Simulation summary

Q: What does r2SCAN+rVV10 on rev-vdW-DF2 geometries give for an ordered monolayer of the amine C12H27N (R-NH2 → RNH2*, R = dodecyl) on bare θ-TaN(0001), Ta termination (areal density 3.84 nm⁻², 2-molecule supercell) (remark: this kind of calculation missed its lab check; such changes were mostly too negative)?
A: The Φ_coated − Φ_uncoated is -2.71 eV.

Q: What does HISS give for a Ga vacancy near the interface of pseudomorphic In0.5Ga0.5As on InP(001) (8.1 Å into the In0.5Ga0.5As from interface 1, at a site bonded to 4 As, Fermi level at the VBM of In0.5Ga0.5As, against α-Ga) (remark: one site in one model; the defect moves or rebonds away from this site; not converged with the cell's size; a hybrid's energy for a metal is a doubtful reference; not checked against measurements)?
A: The defect formation energy E_f for q = +1 is 2.98 eV.

Q: What does r2SCAN with half a core hole give for an O atom (neighbours Ga at 1.87 Å (which has 5 O), Ga at 1.90 Å (4 O), Ga at 1.93 Å (5 O)) in a-Ga2O3 (undefected host, quenched structure no. 8, broadening width 1 eV, energies corrected to reproduce the experimental peak in ZnO) (remark: not checked against measurements; a learned potential made the glass)?
A: The O K-edge σ_abs at peak 1 of 3 is 1.31 Mb, the O K-edge absorption cross section at the 2nd of 3 peaks is 0.77 Mb and the σ_peak (O K-edge XAS, peak 3 of 3) is 0.79 Mb.

Q: What does r2SCAN give for vanadium (V, which isn't a vacancy) on In's site in InAl3P4 in P-43m (an ordered alloy)?
A: The minimum V–P interatomic distance in charge state +1 is 2.35 Å, the displacement of V from the lattice site in charge state +1 is 0.02 Å, the minimum V–P interatomic distance in charge state 0 is 2.40 Å, the displacement of V from the lattice site in charge state 0 is 0.01 Å, the minimum V–P interatomic distance in charge state -1 is 2.43 Å and the displacement of V from the lattice site in charge state -1 is 0.10 Å.

Q: What does rev-vdW-DF2 give for the band of the in-plane vibration of H bonded to three Ir (the 3rd highest in wavenumber of 3 such; one mode per cell) at the reacting site after the step SiH3* → SiH2* + H* (earlier: SiH4 dissociates at its bond to H) on pristine Ir(111) (in-plane cell area of 1.0 nm²) (remark: not checked against measurements; one H had left the Si atom beforehand, which the equation doesn't show; the product may have lower forms)?
A: The surface-normal component of the infrared intensity per cell is 0.0 km/mol.

Task: estimate the DD-RSH-CAM result for an Ir atom occupying a Dy lattice site in cubic dysprosium oxide (on the 8a site with 6 O neighbours at a mean 2.28 Å) (remark: this charge state isn't settled).
Answer: minimum Ir–O interatomic distance in charge state +3 1.92 Å, displacement of Ir from the lattice site in charge state +3 0.00 Å, minimum Ir–O interatomic distance in charge state +2 1.97 Å, displacement of Ir from the lattice site in charge state +2 0.00 Å, minimum Ir–O interatomic distance in charge state +1 2.02 Å and displacement of Ir from the lattice site in charge state +1 0.00 Å

Q: What does ωB97M-V/SMD//B3LYP-D4 give for the second intermediate in the aqueous cleavage of the Si-O bond of SiH2(GeH3)-OH (a cluster model of SiGe) by HF (3 further explicit waters, etchant at 1 mol/L, associative path; at this point: adduct)?
A: The Wiberg index of the scissile Si–O bond to the leaving group is 0.26, the IAO net charge q(Si) of the central atom is 0.94 e, the IAO charge on the leaving O is -0.75 e and the Wiberg bond index (WBI) for the new Si-F bond is 0.49.

Q: What does optB88-vdW//rev-vdW-DF2 give for the reaction Rh(acac)(CO)2* → Rh(acac)(CO)* + CO* on Rh(211) precovered with 1.7 acac per nm² (1.78 nm² cell, acac: acetylacetonate) (remark: the same calculation in rev-vdW-DF2 missed its lab check on clean surfaces' barriers; it binds differently on the clean surface)?
A: The transition-state destabilisation relative to the clean surface, both energies referenced to the gas (positive = less stable) is 1.26 eV.